DFT results

RuCuO4 (010) surface (P21/c), 8.7 Å thick by r2SCAN meta-GGA => electron work function 6.42 eV
Ba2Se3 (Cmc21), (010) surface, 4.4 Å film by r2SCAN meta-GGA (remark: doubtful: it includes the strain energy of another functional's geometry) => surface energy per unit area 0.26 J/m2
CaMg6Cu6 (C2/m), neutral Mg vacancy (site 3 of 3), 26-atom cell, from the pure elements by DFT-LDA (remark: doubtful: it includes the strain energy of another functional's geometry) => energy of formation 1.63 eV
Nb2CrMn (P4/mmm) by DFT-LDA => density of electronic states g(E) within roughly 0.4 eV on either side of the Fermi level 0.742 states/eV per atom
BeAg2GeSe4 (I-4), P substituting for Se, 1 in 16 by GAM (remark: doubtful: a missing or small moment may come from starting with too little spin, or none) => calculated largest energy gap near the Fermi level 1.012 eV, calculated E_LUMO − E_HOMO 0.000 eV
Mn2FeGa (Fm-3m), V_Mn^{0} center, 32 atoms/cell by optB86b-vdW => density of electronic states g(E) within roughly 0.4 eV on either side of the Fermi level 1.102 states/eV per atom, spin polarisation near the Fermi level 26.87 %, net spin magnetisation per cell 50.4 Bohr magnetons, maximum site-projected spin moment 2.530 Bohr magnetons
CaLa2Zn (Immm), (001) surface, 6.1 Å film by DFT (PBEsol) (remark: doubtful) => density of electronic states g(E) within roughly 0.2 eV on either side of the Fermi level 1.569 states/eV per atom
Cd3HgSe2Te2 (Pm), Sb_Se center (next to 3 Cd and 1 Hg), 1 of 8 replaced by r2SCAN meta-GGA => unit-cell parameter a 7.828 Å, lattice constant b 4.493 Å, unit-cell parameter c 7.840 Å, ⟨d_NN⟩ (dopant site, 4-fold coordination) 2.766 Å, lattice volume change on a per-atom basis 0.982 %
In2SeS (Imm2), sheet, 1 layer by rVV10 => calculated band gap E_g 1.43 eV
hexagonal Ga2S3, C_S center (site 3 of 3), 1 of 18 replaced by r²SCAN+rVV10 => net spin magnetisation per cell 2 Bohr magnetons, maximum site-projected spin moment 1.114 Bohr magnetons
Cs2TaBr6 (P-3m1) by PET-OMat-S (machine-learned potential) (remark: without LO-TO splitting) => highest phonon wavenumber at q = 0 (without LO–TO splitting) 195 1/cm
SnZrS2Se2 (P-1) by rev-vdW-DF2 => density of electronic states g(E) within roughly 0.4 eV on either side of the Fermi level 0.232 states/eV per atom
BeCu2Cl4 (I-42m) by PBEsol+U => effective mass of electrons 0.36 m_0
InI2, (001)-cut slab, approximately 11 Å thick, with Br on the outermost I sites by HSE12 => calculated band gap E_g 2.96 eV
MgZnSiO4 (C2/m), neutral Si vacancy, 28-atom cell by DFT-LDA => calculated largest energy gap near the Fermi level 2.937 eV, calculated E_LUMO − E_HOMO 0.000 eV
Sc6GeTe3S2 (C2) by HISS => density of electronic states g(E) within roughly 0.4 eV on either side of the Fermi level 0.369 states/eV per atom, mixing enthalpy with respect to C2/m Sc6GeS5 and C2/m Sc6GeTe5 56.76 meV/atom